Computed values

Mo-site-doped 2H-MoTe$_{2}$ (P63/mmc) with an atomic ratio Ti/(Mo + Ti) of 4.17% (5.4×10²⁰ cm⁻³), bulk van der Waals crystal, ordered neutral dopants, lattice fixed at undoped-host r2SCAN+rVV10 values, mm2 (C2v) site, without spin-orbit coupling by r2SCAN on r2SCAN+rVV10 geometries (remark: not checked against measurements) => theoretical host E$_{g}$ without dopants 0.878 eV
interstitial H in amorphous In-Ga-Zn oxide (In:Ga:Zn = 1:2:1), mean over samples by HSE06 + transition-state theory with r2SCAN prefactors (remark: a learned potential made the glass; the activation energy is too high, to judge by measurements) => base-10 logarithm of the defect diffusivity in cm²/s at 100 °C, Fermi energy at the conduction band edge, with trapping at charge -1 -17.9, base-10 logarithm of the defect diffusivity in cm²/s at 200 °C, Fermi energy at the conduction band edge, with trapping at charge -1 -14.4, base-10 logarithm of the defect diffusivity in cm²/s at 300 °C, Fermi energy at the conduction band edge, with trapping at charge -1 -12.2, base-10 logarithm of the defect diffusivity in cm²/s at 400 °C, Fermi energy at the conduction band edge, with trapping at charge -1 -10.6
reaction MoO2(acac)2* → MoO(acac)2* + O* on Mo(321), acac: acetylacetonate by rev-vdW-DF2 (remark: this method missed its lab check; the barrier may be far too high, as the path may not begin at the reactant's lowest pose) => activation energy from the adsorbed reactant 0.73 eV, E$_{TS}$ relative to the gas-phase reactant -6.44 eV
SiO2 on Si(001), Si dangling bond (backed by three Si, a centre of the Pb family) near the interface, 0.9 Å into the Si from interface 1, total charge 0, reaction: Si-H + H′2 → Si-H′ + HH′ by RPBE (remark: one path at one site in one model; the same calculation in HSE06 missed its lab check) => ΔE$_{IS}$ relative to a lone neutral passivated DB and H$_{2}$ gas 0.39 eV, energy of the activated complex (ref. charge-neutral passivated site alone and free H$_{2}$) 2.94 eV, E$_{FS}$ relative to isolated neutral passivated site + H$_{2}$(g) 0.57 eV
alpha-quartz SiO$_{2}$, Zr–O complex (Zr$_{Si}$–O$_{i}$), charge -1, spin 1/2, about C1 symmetry, nucleus: O with 1 Si at 1.79 Å, 1 O at 2.04 Å and 1 Zr at 2.06 Å, part of the defect and with the most spin by HSE06 => ¹⁷O Fermi contact term -31.0 MHz, anisotropic ¹⁷O hyperfine coupling constant b (A∥ = a + 2b) -96.9 MHz, ¹⁷O nuclear quadrupole coupling e²Qq/h -8.52 MHz, electric field gradient asymmetry parameter 0.47, ∫(ρ↑ − ρ↓) dV over the atom's Voronoi cell 0.586 electrons, local s-channel spin population (PAW-sphere projection) 0.008 electrons
beta-Si$_{3}$N$_{4}$, C–vacancy complex (C$_{Si}$–Va$_{N}$), 3-coordinate N site, mean N–Si bond length 1.73 Å, spin-only moments 0 μB (charge +3) and 1 μB (charge +2) by HISS (remark: one charge is never the lowest (negative U); such values missed their lab check) => Franck–Condon energy E$_{FC}$ in final charge state +3, from the ground-state geometry of initial charge state +2 2.11 eV, Huang–Rhys factor for lattice relaxation after the charge-state change +2 → +3, evaluated in charge state +3 65, 1D effective phonon energy ħΩ, charge +3, +3/+2 CCD 30 meV, Franck–Condon energy E$_{FC}$ in final charge state +2, from the ground-state geometry of initial charge state +3 1.90 eV, Huang–Rhys factor for lattice relaxation after the charge-state change +3 → +2, evaluated in charge state +2 46, 1D effective phonon energy ħΩ, charge +2, +3/+2 CCD 38 meV
amorphous Ga-Zn-O with Ga:Zn = 1:5, O atom (bonded to 4 Zn; 3.15 Å from the defect) at interstitial H (charge -1; as H on metal; nearest metals Zn at 1.6 Å, Zn at 1.7 Å, Zn at 3.1 Å, Zn at 3.5 Å and Ga at 3.5 Å) by LAK on r2SCAN geometries (remark: such values missed their lab check; a learned potential made the glass; usually not the lowest form at this charge; includes a lasting rearrangement of the glass) => ¹⁷O quadrupole coupling C_Q (eQV_zz/h) -2.55 MHz
bare β-Mo2N(001), ordered monolayer of the carboxylic acid C9H18O2 (R-COOH → RCOO* + ½ H2, R = octyl), 3.69 molecules per nm², 2 per cell by r2SCAN+rVV10 on rev-vdW-DF2 geometries (remark: this kind of calculation missed its lab check; r2SCAN+rVV10's magnetism here may be an artefact; such changes were mostly too negative) => ΔWF upon coating -0.82 eV
InGaZnO4 (R3m) with B on 11.1% of the Zn sites (1.4×10²¹ cm⁻³), crystal with Ga and Zn in separate layers, periodic array of neutral dopants, at the undoped r2SCAN lattice, site symmetry m by r2SCAN (remark: not checked against measurements; the cell's shape limits the site symmetry; another form is close in energy, and other methods may prefer it) => average B nearest-neighbor distance 1.546 Å, shortest bond length around B 1.541 Å, longest bond length around B 1.558 Å, B displacement from the substitutional site 0.07 Å, average first-nearest-neighbor (1NN) distance at the host site prior to substitution 1.987 Å
[Hg(C$_{2}$H$_{4}$NO$_{2}$)(OH)(H$_{2}$O)] (solvent: water), distorted seesaw, singlet, ligand bound by 1 amine N and 1 carboxyl O; ligand, in any protonation state: glycinate by B3LYP-D4/C-PCM with no outer waters => O–H bond length of the H with the most positive partial charge 0.970 Å, zero-point energy 276.6 kJ mol⁻¹, coordination number of Hg 4
Cu substituting for Al at the coincidence interface of RuAl(110) with Ta-terminated WC-type TaN(0001), one solute atom per 1.51 nm², matched at 6:10 surface cells, rotated by 24.7°, TaN strained by 1.6% and -0.5% by PBEsol (remark: the same calculation in r2SCAN missed its lab check; an idealized interface, with no sites tried inside the TaN; the conductor would break within itself first) => effect of solute on work of separation, per solute atom, Rice-Wang (positive = cohesion-enhancing, negative = embrittling), RuAl-side fracture surface carrying the solute 0.29 eV
gas-phase abstraction reaction Rh(C5H4C2H5)(CO)2 + OH → Rh(cyclo[C(CH$_{2}$CH$_{2}$)CHCHCHCH])(CO)$_{2}$ + H$_{2}$O by transition-state theory with Eckart tunneling on ωB97M-V//ωB97X-D3(BJ) (remark: not checked against measurements) => log₁₀ of the rate coefficient in cm³ molecule⁻¹ s⁻¹ at 100 °C in the high-pressure limit -13.2, log₁₀ of the rate coefficient in cm³ molecule⁻¹ s⁻¹ at 200 °C in the high-pressure limit -13.3, log₁₀ of the rate coefficient in cm³ molecule⁻¹ s⁻¹ at 300 °C in the high-pressure limit -13.3, log₁₀ of the rate coefficient in cm³ molecule⁻¹ s⁻¹ at 400 °C in the high-pressure limit -13.2
Ni(iPr-amd)2 adsorbed on Al-terminated NiAl(100), iPr-amd: N,N'-diisopropylacetamidinate by detailed balance with unit sticking on r2SCAN+rVV10//rev-vdW-DF2 (remark: the same calculation in rev-vdW-DF2 missed its lab check on binding energies; an adsorbed state has a lower form, perhaps behind a barrier; some starts fell apart, so it may be short-lived) => log₁₀ of the desorption rate coefficient in s⁻¹ at 200 °C 8.2, log₁₀ of the desorption rate coefficient in s⁻¹ at 300 °C 10.1, log₁₀ of the desorption rate coefficient in s⁻¹ at 400 °C 11.4
RhSi in #62, one Br atom captured by the Rh monovacancy by PBEsol on rescaled r2SCAN geometries (remark: not checked against measurements; the lowest interstitial has a host atom off its site, which may take a high barrier to reach; the small cell strains the interstitial, raising its energy) => log10 of the vacancy concentration per host atom required to trap 50% of the Br at 100 °C -50.3, log10 of the vacancy concentration per host atom required to trap 50% of the Br at 400 °C -27.7, log10 of the vacancy concentration per host atom required to trap 50% of the Br at 800 °C -17.3
MgZnSe$_{2}$ in #115, substitutional vanadium on the Mg site, ordered alloy by r2SCAN+rVV10 with HSE06 band edges (remark: a charge may not be stable; this method missed its lab check) => most positive stable charge 2 e
HfZrO$_{4}$ in #7, N–Si complex (N$_{O}$–Si$_{Hf}$), polar orthorhombic phase, Hf and Zr in alternate (001) planes, charge +2, at a 4-fold site of O, C1 symmetry, atom: the defect's Si, with 3 O and 1 N as neighbours by r2SCAN => largest principal self-force constant with all other atoms frozen 45.4 eV/Å², second-largest eigenvalue of the single-atom Hessian (all other atoms frozen) 35.1 eV/Å², on-site IFC (softest axis, other atoms fixed) 28.2 eV/Å²
gas-phase dissociation AlMe2(hmds)⁻ → AlMe2⁻ + hmds, hmds: bis(trimethylsilyl)amido by ωB97M-V//ωB97X-D3(BJ) (remark: not checked against measurements; the ion is at best metastable) => E$_{diss}$ at 0 K 3.90 eV
amorphous In-Ga-O with In:Ga = 3:1, In atom (bonded to 5 O at 2.11 to 2.22 Å), no defects, quench #6 by LAK on r2SCAN geometries (remark: such values missed their lab check, which had only other elements; a learned potential made the glass) => quadrupole coupling constant C_Q of ¹¹⁵In 200 MHz
beta-Ga$_{2}$O$_{3}$, Hf–vacancy complex (Hf$_{Ga}$–Va$_{Ga}$), charge 0, spin 1, on the Ga site with 4 O at a mean 1.84 Å and the Ga site with 4 O at a mean 1.84 Å, about C2h symmetry, nucleus: Ga with 6 O at 1.92 to 2.08 Å, 1.98 Å from the atom with the most spin, mean of 4 alike by HSE06 => C$_{Q}$(⁶⁹Ga) 12.6 MHz, electric field gradient asymmetry parameter 0.19, ∫(ρ↑ − ρ↓) dV over the atom's Voronoi cell -0.007 electrons, local s-channel spin population (PAW-sphere projection) -0.005 electrons, p-orbital spin population in the atom's PAW sphere -0.007 electrons, integrated d spin density inside the atomic PAW sphere 0.001 electrons
Ru substituting for Al at the coincidence interface of NiAl(110) with Ru(0001), substituting on the most compressed Al site, one solute atom per 0.93 nm², matched at 8:15 surface cells, rotated by 30°, Ru strained by -0.2% and -2.2% by r2SCAN (remark: not checked against measurements; an idealized interface, with no sites tried inside the Ru) => segregation energy relative to a substitutional site in bulk NiAl (negative = favorable segregation) 0.06 eV
the gas-phase abstraction SiH3N(CH3)2 + Br → SiH3N(CH2)(CH3) + HBr by r2SCAN-D4//ωB97X-D3(BJ) => reaction enthalpy ΔH$_{r}$ (298 K) -0.2 kJ mol⁻¹
α-quartz GeO2 in P3121, Ag on Ge's site, in the growth that favours it most, with chemical potentials relative to the elements of 0 eV for Ag and -3.08 eV for Ge by r2SCAN with HSE06 band edges (remark: an unsure finite-size correction; not checked against measurements) => charge-state -3 formation energy (E$_{F}$ at the VB maximum) 17.21 eV
amorphous In-Ga-O with In:Ga = 2:1, nearest metal to an H on metal at an O vacancy holding one H (charge -1; with two electrons trapped on metals) by r2SCAN ΔSCF (remark: not checked against measurements; a learned potential made the glass; most sites may ionize in a larger cell; some sites aren't minima in HSE06; some sites include a lasting rearrangement of the glass; most sites are probably less stable than at charge +1) => site-to-site variation (1σ) in the Ga 2p core-level shift across the 15 sites where the atom in question is Ga 0.30 eV
low-density amorphous structure of InGaZnO$_{4}$ at 5.24 grams per cubic centimetre, O atom (bonded to 2 In and 2 Zn; 3.53 Å from the defect) at an O vacancy with one H 2.3 Å away (charge +1; as H on metal; the missing O was bonded to 1 In, 1 Ga and 1 Zn; the metals nearest to the vacant site are In at 2.1 Å, Zn at 2.4 Å, Ga at 3.3 Å, In at 3.5 Å and Zn at 3.7 Å) by HSE06 on r2SCAN geometries (remark: such values missed their lab check; a learned potential made the glass; includes a lasting rearrangement of the glass) => ¹⁷O quadrupole coupling C_Q (eQV_zz/h) -1.89 MHz